Calculated properties

r2SCAN predicts that an unsupported nanowire of diameter 0.42 nm with its axis along [110], made of CoSi (P213) (8 atoms per repeat, as Co4Si4) (remark: partly reconstructed from the ideal cut; magnetic here, unlike the bulk, perhaps spuriously) has a calculated band gap of 0.36 eV. r2SCAN+rVV10 predicts that the reaction OH(surface) + 1/2 Cl2(g) → Cl(surface) + 1/2 O2(g) + 1/2 H2(g) on hydroxylated bixbyite In2O3(111) [3.4 bridging OH nm⁻², 2.3 OH nm⁻² → Cl] (1.78 nm² cell) (remark: not checked against measurements) has a mean reaction energy (from zero up to this coverage) of 0.63 eV. PBE0-D3(BJ)//ωB97X-D3(BJ) gives the gas-phase dissociative electron attachment e⁻ + SiF3(OEt) → SiF2(OEt) + F⁻ (remark: not checked against measurements) a thermochemical threshold energy at 0 K of 3.54 eV. ωB97M-V//r2SCAN+rVV10 gives F2 adsorbed on amorphous SiO2 with 4.1 OH per nm² (coverage 0.69 per nm², intact) (remark: the same calculation in r2SCAN+rVV10 missed its lab check; one small patch, and a learned potential made the glass; the surface is metastable, as it has a lower form; at best metastable, as a reacted form is lower in r2SCAN+rVV10) an adsorption energy (negative if bound) of 0.20 eV. a collision-limit estimate on r2SCAN-D4//PBE0-D3(BJ) predicts that the gas-phase reaction Ge(OEt)2 → Ge(OEt) + OEt (remark: not checked against measurements) has a log10 of an upper bound on the high-pressure rate constant in s⁻¹ (200 °C) of -20.6, a log10 of an upper bound on the high-pressure rate constant in s⁻¹ (300 °C) of -13.5 and a log10 of an upper bound on the high-pressure rate constant in s⁻¹ (400 °C) of -8.5. ωB97X-D3(BJ) predicts that the GeH3 + H2 abstraction channel of the gas-phase H + GeH4 reaction has an activation entropy at 298 K and 1 bar (from separated reactants, doublet path) of -74.8 J/(mol K) and a zero-point contribution to the activation enthalpy (from separated reactants, doublet path) of -1.4 kJ/mol. r2SCAN+rVV10 predicts that a substrate-free HfO2 film with a thickness of 8 cation layers, cut parallel to the (101) plane of the polar Pca21 crystal (polar axis c, with 3 × (O added as a peroxide) on each face per 36 Å² cell) (remark: not checked against measurements; it may have no barrier to the lower form; only metastable; the k-mesh can miss a band edge) has an electron affinity (from the bulk band edge, polarization's positive face) of 1.64 eV and an electron affinity (from the bulk band edge, polarization's negative face) of 4.51 eV. r2SCAN+rVV10 predicts that a single molybdenum adatom on the (0001) surface of cobalt with quarter-monolayer sulfur coverage (remark: not checked against measurements; the added element's arrangement is assumed) has a hopping diffusion barrier in the easiest direction of 0.935 eV. HSE06 predicts that FeB-type HfSi (r2SCAN structure, axes b < c < a) has a mean Fermi velocity of 6.51 ×10⁵ m/s. HSE06 predicts that a Si dangling bond (backed by two Si and one O) near the interface of HfO2/SiO2 on Si(001) (0.6 Å into the Si from interface 1, the upper (001) face of Si against SiO2, total charge 0, reaction: Si-H + H2O → Si-OH + H2) (remark: one path at one site in one model; not checked against measurements) has an energy of the transition state relative to the neutral passivated site alone and H2O in the gas of 1.88 eV. TASK gives V_O with added S near the a-SiO2/a-InGaZnO4 interface (model 2) (1.2 Å into the amorphous InGaZnO4 from interface 1) (remark: one site in one model; a metastable level in HSE06; its depth differs with its charge; the same calculation in HSE06 missed its lab check) a transition level above valence band of amorphous InGaZnO4 (+2/+1) of 1.28 eV. RPBE on rescaled rev-vdW-DF2 geometries gives one Ir atom filling a single Ni vacancy 0.3 Å beneath the Ni/Si-terminated (111) facet of NiSi (axes b < a < c) (remark: the same calculation in rev-vdW-DF2 missed its lab check on pure metals) a substitution energy (Ir taken from solid Ir, Ni returned to ferromagnetic solid Ni) of -0.63 eV and a segregation energy (from the like site 4.0 Å deep, negative if this site is favored) of -0.23 eV. r2SCAN+rVV10 predicts that WCl6 adsorbed at the bare (110) facet of NiAl (coverage 1.08 per nm², intact) (remark: partly dissociated, with a bond stretched by over 18%; at best metastable, as a reacted form is lower in r2SCAN+rVV10) has a deformation energy of the surface of 0.43 eV, a deformation energy of the adsorbate of 5.12 eV, an interaction energy of the deformed adsorbate and surface of -8.09 eV and a nonlocal dispersion term of the adsorption energy of -0.82 eV. rev-vdW-DF2 gives the reaction Ru(CH2CHCHCH2)(CO)3(g) + 11/2 O2(g) → Ru(s) + 7 CO2(g) + 3 H2(g) (remark: this method missed its lab check, putting depositions too far uphill) an electronic reaction energy of -23.05 eV, a reaction free energy with each gas at 1 bar (200 °C) of -25.06 eV, a reaction free energy with each gas at 1 bar (300 °C) of -25.40 eV and a reaction free energy with each gas at 1 bar (400 °C) of -25.76 eV. RPBE-D3//r2SCAN+rVV10 predicts that atomic Cl adsorbed on hydroxylated anatase TiO2(001), with 4.7 terminal OH per nm² (coverage 0.78 per nm²) (remark: not checked against measurements; the real surface's reconstruction is left out) has an adsorption energy (negative if bound) of -0.60 eV and an adsorption energy (against half a free Cl2 molecule) of 0.69 eV. HSE06 predicts that self-trapped holes (a peroxide at charge +2) in amorphous In-Ga-Zn oxide (In:Ga:Zn = 5:1:6) (on atoms within a few Å of an O site at the top of the valence band, originally bonded to Ga at 1.90 Å, Zn at 1.95 Å, Zn at 2.07 Å, In at 2.33 Å) (remark: a learned potential made the glass; not checked against measurements, and a related check on crystals missed; one site in one model) has a transition level below conduction band (+2/0) of 1.39 eV and a transition level above valence band (+2/0) of 0.75 eV.